Calculated properties

At the optB88-vdW//rev-vdW-DF2 level, CH₃CH₂I(ads) → C₂H₅(ads) + I(ads) on Mo(110) at a C₆H₆ precoverage of 1.7 nm⁻² (supercell area of 1.75 nm²) (remark: the same calculation in rev-vdW-DF2 missed its lab check on clean surfaces' barriers; further bonds break past the saddle) shows an activation barrier from the adsorbed reactant of 0.01 eV and a reverse activation barrier from the separately adsorbed products of 1.96 eV.
At the optB88-vdW//rev-vdW-DF2 level, the reaction AlCl3* → AlCl2* + Cl* on Al-terminated θ-CuAl2(001) precovered with 2.2 hfac per nm² (1.83 nm² cell, hfac: hexafluoroacetylacetonate) (remark: the same calculation in rev-vdW-DF2 missed its lab check on clean surfaces' barriers; the layer rearranges into a lower form than its reference; the surface itself rearranges; counts from the reactant's rearranged layer; the search may have missed a lower arrangement of the layer) shows an activation barrier from the adsorbed reactant of 0.29 eV.
According to r2SCAN+rVV10//rev-vdW-DF2, the reaction AlH(iPr-amd)* → AlH* + iPr-amd* on Al-terminated Ni2Al3(10-11) (iPr-amd: N,N'-diisopropylacetamidinate) (remark: the same calculation in rev-vdW-DF2 missed its lab check) has an activation barrier from the adsorbed reactant of 1.42 eV.
According to optB88-vdW//rev-vdW-DF2, the reaction Zr(CH3NCH2)(N(CH3)2)3* → Zr(N(CH3)2)3* + CH3NCH2* on Al-terminated D023-ZrAl3(110) (remark: the same calculation in rev-vdW-DF2 missed its lab check) has an activation barrier from the adsorbed reactant of 0.93 eV.
According to RPBE//rev-vdW-DF2, the bond-scission step SiIOCH(CH₂N(CH₃)₂)(CH₃)* -> SiOCH(CH₂N(CH₃)₂)(CH₃)* + I* on Ni/Si-terminated NiSi(010) in the b < a < c axis setting has an activation barrier from the adsorbed reactant of 0.26 eV.
According to RPBE//rev-vdW-DF2, the reaction AlHCl* → AlH* + Cl* on Al/Ru-terminated RuAl(110) has an activation barrier from the adsorbed reactant of 1.09 eV.
At the optB88-vdW//rev-vdW-DF2 level, the reaction BCl3* → BCl2* + Cl* on Rh(100) (remark: the same calculation in rev-vdW-DF2 missed its lab check; the top lies below the separated reactants or products) shows an activation barrier from the adsorbed reactant of -0.01 eV and an energy of the transition state relative to the gas-phase reactant of -1.57 eV.
According to rev-vdW-DF2, the reaction CH3C(CH2)CH2* → tmm* + H* on Al/Cu-terminated η2-CuAl(001) (axes b < c < a) (tmm: trimethylenemethane) (remark: this method missed its lab check; the barrier may be too low, as DFT didn't follow the whole path) has an activation barrier from the adsorbed reactant of 0.90 eV.
At the r2SCAN+rVV10//rev-vdW-DF2 level, Ir(acac)(CO)₂* = Ir(CO)₂* + acac* on Ir(111) (O precoverage 7.4 nm⁻²) (1.61 nm² cell, acac: acetylacetonate) (remark: the same calculation in rev-vdW-DF2 missed its lab check on clean surfaces' barriers; the barrier may be far too high, as the path may not begin at the reactant's lowest pose; DFT didn't follow the whole path) shows an activation barrier from the adsorbed reactant of 1.55 eV, an energy of the transition state relative to the gas-phase reactant of -0.89 eV and an energy of the transition state less that on the clean surface, both relative to the gas of 1.51 eV.
At the r2SCAN+rVV10//rev-vdW-DF2 level, CH₃CH₂I* → CH₂CH₂I* + H* on Ru(0001) with 3.1 nm⁻² of preadsorbed N,N'-dimethylacetamidinate (1.59 nm² cell, Me-amd: N,N'-dimethylacetamidinate) (remark: the same calculation in rev-vdW-DF2 missed its lab check on clean surfaces' barriers; only an estimate, as no saddle converged; a reactant or product has no intact minimum; further bonds break past the saddle) shows an activation barrier from the adsorbed reactant of 0.72 eV.
At the rev-vdW-DF2 level, the reaction SiCH3* → CH3* + Si* on Co/Si-terminated CoSi(100) precovered with 6.8 N per nm² (supercell area of 1.17 nm²) (remark: this method missed its lab check on clean surfaces' barriers; the surface itself rearranges; the layer rearranges into a lower form than its reference; the layer has a lower arrangement that the search missed; counts from the reactant's rearranged layer; may include a further rebuilding of the surface) shows an activation barrier from the adsorbed reactant of 1.09 eV.
According to optB88-vdW//rev-vdW-DF2, the reaction SiH3CH3* → CH3* + SiH3* on Si-terminated PtSi(011) (axes b < a < c) precovered with 6.3 Cl per nm² (supercell area of 1.58 nm²) (remark: the same calculation in rev-vdW-DF2 missed its lab check on clean surfaces' barriers; the surface itself rearranges; only an estimate, as no saddle converged) has an activation barrier from the adsorbed reactant of 2.21 eV and a reverse activation barrier from the separately adsorbed products of 1.86 eV.